First-principles data

Calculations on Pb₉TiO₁₁ (P4) with HSE06 hybrid DFT yield a calculated band gap of 2.41 eV.
With r2SCAN meta-GGA, we obtain for Y₃IrGa₃ (Cmcm) a calculated band gap of 0.00 eV.
With r2SCAN+D4, we obtain for LaBiO₂I₂ (P4mm) a calculated band gap of 1.93 eV.
Calculations on TeSe₅ (C2) with HSE06 hybrid DFT yield a calculated band gap of 1.67 eV.